First-principles data

- orthorhombic sodium nickel orthophosphate [Fdd2, no. 43]: HSE formation energy -2.10 eV/atom
- triclinic Ca3(O3)(SeO3)3 [P1, no. 1]: r²SCAN formation energy -1.55 eV/atom [experiment: CaSeO4 (phase not stated): formation enthalpy = -1112.1 kJ/mol (powder, 298 K, solution calorimetry)]
- orthorhombic YVO3 [Pnma, no. 62]: r²SCAN formation energy -3.30 eV/atom
- NbFe2Au7 [P4/nmm]: r²SCAN formation energy -0.05 eV/atom
- ZrFe2Co2Si2 [Pnnm]: r²SCAN formation energy -0.49 eV/atom
- trigonal Fe2SnGe [P-3m1, no. 164]: r²SCAN formation energy 0.02 eV/atom
- beta-mercury(II) sulfide: r2SCAN+rVV10 formation energy -0.20 eV/atom [experiment: formation enthalpy = -54 kJ/mol (black, cubic, 298 K)]
- tetragonal Ta5Ni4Se2 [I4/mmm, no. 139]: r2SCAN+rVV10 formation energy -0.36 eV/atom
- monoclinic NaScGe2S6 [C2/c, no. 15]: r2SCAN+rVV10 formation energy -1.00 eV/atom
- monoclinic V2NiCu [P21/m, no. 11]: r²SCAN formation energy -0.11 eV/atom
- VPdAs [P-62m]: r²SCAN formation energy -0.45 eV/atom
- Pt4Au5P [P-42m]: r²SCAN formation energy -0.12 eV/atom
- MgTa2N4 [P4122]: r²SCAN formation energy -1.22 eV/atom
- monoclinic PdGeSb2S6 [C2/m, no. 12]: r2SCAN+rVV10 formation energy -0.33 eV/atom
- hexagonal Co3AuO6 [P63/mmc, no. 194]: r2SCAN+U formation energy -0.72 eV/atom
- rhombohedral Zr2CN [R-3m, no. 166]: r²SCAN formation energy -1.53 eV/atom
- magnesite (magnesium carbonate) [R-3c, no. 167]: r2SCAN+rVV10 formation energy -2.26 eV/atom [experiment: formation enthalpy = -266 kcal/mol (298 K)]
- hexagonal Mn2GeC [P63/mmc, no. 194]: GGA-PBEsol formation energy -0.13 eV/atom
- triclinic ScAs3S6 [P-1, no. 2]: r2SCAN+rVV10 formation energy -0.62 eV/atom
- monoclinic CoTi2Se4 [C2/m, no. 12]: r²SCAN formation energy -1.09 eV/atom
- tetragonal ZnHfRuO6 [P-421m, no. 113]: r2SCAN+rVV10 formation energy -2.00 eV/atom
- rhombohedral TiC6 [R-3m, no. 166]: r²SCAN formation energy 0.13 eV/atom
- triclinic CrTiF8 [P-1, no. 2]: r2SCAN+U+rVV10 formation energy -3.08 eV/atom
- trigonal TaW2N5 [P3m1, no. 156]: r²SCAN formation energy -0.54 eV/atom